Simulation summary

Sn_Bi in NdBi2O4I (P4/mmm, No. 123) was studied in r2SCAN with HSE06 band edges (remark: 4f levels left out), where its donor level (0/+1) above Ev equals 0.98 eV, its donor level (0/+1) below Ec equals 1.06 eV, its acceptor level (−1/0) above Ev equals 1.28 eV and its acceptor level (−1/0) below Ec equals 0.77 eV.
The (Al_C + O_C) complex in carbon (Fd-3m, No. 227) was studied in HSE06 hybrid DFT (remark: Al_C–O_C(-3) may not be converged; at or just beyond a band edge in HSE06), where its triple acceptor level (−3/−2) above Ev equals 5.37 eV and its triple acceptor level (−3/−2) below Ec equals -0.07 eV.